| Crystal | Symmetry | Method | Result |
|---|---|---|---|
| LiBe2F5 | Ccc2 | r2SCAN+rVV10 | lowest optical phonon frequency 46 cm^-1; wavenumber of the highest vibrational mode at the Brillouin zone center with TO–LO splitting 1000 cm^-1; summed width of the hyperbolic frequency windows 359 cm^-1; lowest polar phonon frequency 330 cm^-1 |
| ordered K₀.₅Na₀.₅Cl | Imma | r2SCAN+rVV10 | lowest optical phonon frequency 45 cm^-1; wavenumber of the highest vibrational mode at the Brillouin zone center with TO–LO splitting 251 cm^-1; frequency of Na vibrating in phase with its periodic images 126 cm^-1 |
| TlPbBr₃ | Cmcm | r2SCAN+rVV10 | lowest optical phonon frequency 18 cm^-1; frequency of the highest phonon mode 149 cm^-1 |
| K₃Cu₈Te₁₀ | Immm | r2SCAN | lowest optical phonon frequency -23 cm^-1; highest Γ-point phonon frequency without LO–TO splitting 190 cm^-1 |
| YCuOS | P4/nmm | r2SCAN+rVV10 | lowest optical phonon frequency 58 cm^-1; wavenumber of the highest vibrational mode at the Brillouin zone center with TO–LO splitting 606 cm^-1; summed width of the hyperbolic frequency windows 305 cm^-1 |
| ScTaS₄ | P2/m | r2SCAN+rVV10 | lowest optical phonon frequency -116 cm^-1; wavenumber of the highest vibrational mode at the Brillouin zone center with TO–LO splitting 376 cm^-1 |
| MoB2O6 | Cm | r2SCAN+rVV10 | lowest optical phonon frequency 119 cm^-1; wavenumber of the highest vibrational mode at the Brillouin zone center with TO–LO splitting 1489 cm^-1; summed width of the hyperbolic frequency windows 587 cm^-1 |
| cubic strontium chloride | - | r2SCAN | lowest optical phonon frequency 140 cm^-1; spectral width with ε′ < 0 between 30 and 330 cm⁻¹ 88 cm^-1 |
| PbGeBr2Cl2 | P21 | r2SCAN+rVV10 | lowest optical phonon frequency 27 cm^-1; wavenumber of the highest vibrational mode at the Brillouin zone center with TO–LO splitting 321 cm^-1; summed width of the hyperbolic frequency windows 165 cm^-1; lowest polar phonon frequency 27 cm^-1 |
| Cs2LiTlF6 | C2/m | r2SCAN | lowest optical phonon frequency 38 cm^-1; lowest polar phonon frequency 66 cm^-1; spectral width with ε′ < 0 between 30 and 330 cm⁻¹ 30 cm^-1 |
| lead bromide iodide | Pnma | r2SCAN+rVV10 | lowest optical phonon frequency 19 cm^-1; wavenumber of the highest vibrational mode at the Brillouin zone center with TO–LO splitting 139 cm^-1 |
| CsNaPdP2 | Cmcm | r2SCAN+rVV10 | lowest optical phonon frequency 55 cm^-1; wavenumber of the highest vibrational mode at the Brillouin zone center with TO–LO splitting 509 cm^-1; frequency of Na vibrating in phase with its periodic images 130 cm^-1 |
| K4HfTe3Cl2 | Cmcm | r2SCAN+rVV10 | lowest optical phonon frequency 25 cm^-1; wavenumber of the highest vibrational mode at the Brillouin zone center with TO–LO splitting 200 cm^-1 |
| CuCNO | Cmcm | r2SCAN+rVV10 | lowest optical phonon frequency -87 cm^-1; wavenumber of the highest vibrational mode at the Brillouin zone center with TO–LO splitting 2175 cm^-1 |
| LaInTe₂ | R3̄m | r2SCAN+rVV10 | lowest optical phonon frequency 51 cm^-1; wavenumber of the highest vibrational mode at the Brillouin zone center with TO–LO splitting 157 cm^-1 |
| Ra₂ZrSe₄ | I4/mmm | r2SCAN+rVV10 | lowest optical phonon frequency 45 cm^-1; wavenumber of the highest vibrational mode at the Brillouin zone center with TO–LO splitting 294 cm^-1 |
| AgAuBr₄ | I4/mcm | r2SCAN+rVV10 | lowest optical phonon frequency 18 cm^-1; wavenumber of the highest vibrational mode at the Brillouin zone center with TO–LO splitting 233 cm^-1; frequency of Ag vibrating in phase with its periodic images 48 cm^-1 |
| CaNbVO₆ | Cm | r2SCAN+rVV10 | lowest optical phonon frequency -83 cm^-1; wavenumber of the highest vibrational mode at the Brillouin zone center with TO–LO splitting 952 cm^-1 |
| Tl2BaSnTe4 | I-42m | r2SCAN+rVV10 | lowest optical phonon frequency 12 cm^-1; wavenumber of the highest vibrational mode at the Brillouin zone center with TO–LO splitting 176 cm^-1; frequency of Tl vibrating in phase with its periodic images 47 cm^-1 |
| RbTlSb2Te4 | R-3m | r2SCAN+rVV10 | lowest optical phonon frequency 29 cm^-1; wavenumber of the highest vibrational mode at the Brillouin zone center with TO–LO splitting 162 cm^-1 |
| MgBeBr4 | C2/m | r2SCAN+rVV10 | lowest optical phonon frequency 43 cm^-1; wavenumber of the highest vibrational mode at the Brillouin zone center with TO–LO splitting 560 cm^-1; summed width of the hyperbolic frequency windows 177 cm^-1 |
| PbS | Cmcm | r2SCAN+rVV10 | lowest optical phonon frequency 26 cm^-1; wavenumber of the highest vibrational mode at the Brillouin zone center with TO–LO splitting 269 cm^-1 |
| SrPb2I6 | P-31m | r2SCAN+rVV10 | lowest optical phonon frequency 21 cm^-1; frequency of the highest phonon mode 141 cm^-1 |
| ScI₃Cl₂ | C2/c | r2SCAN+rVV10 | lowest optical phonon frequency 32 cm^-1; wavenumber of the highest vibrational mode at the Brillouin zone center with TO–LO splitting 348 cm^-1 |